First-principles data

Compound & Space group & System & Functional & Remark & Result \\
\hline
WTe2 & - & sheet, two layers, parallel, Te over a hollow & rev-vdW-DF2 & - & lattice parameter a 3.536 Å; nearest-neighbor distance averaged over all atoms 2.735 Å; vertical height h between the lowest and highest atoms 10.75 Å; centre-to-centre interlayer spacing 7.108 Å \\
PtFe$_2$B$_3$ & Cmcm & - & MACE-MPA-0 (machine-learned potential) & not the ground state; doubtful: it relaxed to a cell whose proportions differ from the given one's by over 8% & ΔH$_f$ -0.1 eV per atom \\